Task: estimate the r2SCAN result for CuSiBiS in R3m, rhombohedral.
Answer: mean electron effective mass 0.20 electron masses

Q: What does PBEsol give for HgAuCsS2 in Cmme, orthorhombic?
A: The mean electron effective mass is 0.39 electron masses.

Task: estimate the MS0 result for HfO3 in Cmcm (-0.5% biaxial strain in the (010) plane).
Answer: mean electron effective mass 0.91 electron masses

Task: estimate the PBEsol result for LaScAl2O6 in P4/mmm.
Answer: mean electron effective mass 0.74 electron masses

Q: What does MGGAC give for HfLi2K2S4 in C2/m, monoclinic (lattice parameters set to K2Li2HfSe4 values) (remark: doubtful)?
A: The mean electron effective mass is 0.71 electron masses.

Task: estimate the LDA+U result for eriochalcite (H4CuO2Cl2) (pressure: 2.5 GPa) (remark: doubtful).
Answer: mean electron effective mass 2.12 electron masses

Q: What does LDA give for CuNCO in Cm?
A: The mean electron effective mass is 1.55 electron masses.

Q: What does BLYP give for RhAuO2 in R-3m, rhombohedral (sheared by +1.8% between the [1-100] and [0001] axes) (remark: doubtful)?
A: The mean electron effective mass is 0.49 electron masses.

Q: What does r2SCAN give for Ga5N2P2As in Imm2, orthorhombic (-2% [010] uniaxial strain)?
A: The mean electron effective mass is 0.11 electron masses.

Task: estimate the LDA result for HgAlInS2Te2 in C2.
Answer: mean electron effective mass 0.13 electron masses

Q: What does PBEsol+D3(BJ) give for C20H14N4 in P-1, triclinic (pressure: 3 GPa)?
A: The mean electron effective mass is 1.69 electron masses.

Task: estimate the HSE06 result for Cs2GeCl5Br in I4mm, tetragonal (+3% [001] uniaxial strain).
Answer: mean electron effective mass 0.67 electron masses

Task: estimate the rev-vdW-DF2 result for Sn5MgO6 in P4mm, tetragonal (-2% isotropic strain within the (001) plane).
Answer: mean electron effective mass 0.40 electron masses

Task: estimate the HSE06 result for NaAgI6 in P-1.
Answer: mean electron effective mass 1.14 electron masses

Q: What does r2SCAN give for ordered Ga0.5Al1.5BN3 in P3m1, trigonal?
A: The mean electron effective mass is 0.40 electron masses.

Task: estimate the PBEsol result for Ca4ZnSe5 in R-3m.
Answer: mean electron effective mass 0.44 electron masses

Task: estimate the r2SCAN result for Ca6SSe3Te2 in C2/m (remark: doubtful).
Answer: mean electron effective mass 0.39 electron masses

Task: estimate the r2SCAN result for rock salt AlN (-1.5% [001] uniaxial strain).
Answer: mean electron effective mass 0.40 electron masses

Task: estimate the MS-PBEl result for CaB2Se4 in Cccm, orthorhombic.
Answer: mean electron effective mass 0.54 electron masses

Task: estimate the AK13 result for VNb3S10 in Pm, monoclinic (remark: doubtful).
Answer: mean electron effective mass 0.67 electron masses

Task: estimate the r2SCAN+rVV10 result for LiLuRhSb in F-43m (on the lattice of LiScRhSb).
Answer: mean electron effective mass 0.37 electron masses

Q: What does LDA give for C5Cl3MnO5Sn in P21/c?
A: The mean electron effective mass is 1.62 electron masses.

Q: What does PBEsol give for wurtzite LiBr in P63mc (at 1.5 GPa)?
A: The mean electron effective mass is 0.39 electron masses.

Task: estimate the GFN1-xTB (tight binding) result for SiC in P3m1, trigonal.
Answer: mean electron effective mass 0.60 electron masses
Experimentally, SiC (alpha, wurtzite, P63mc) has an electron mass of 0.6 m_e (300 K).